HSE06 gives a two-dimensional crystal of In4TeSe2S a calculated band gap of 2.19 eV. HSE12s predicts that the (10-10) surface of Sr2Mg6Zn3 [P-62m] (14.7 Å film) has a calculated band gap of 0.00 eV. HSE12s gives Mn5Nb4Zr [P4/mmm] a calculated band gap of 0.00 eV. HSEsol gives SnPb2STe2 [P-3m1] a calculated band gap of 0.54 eV.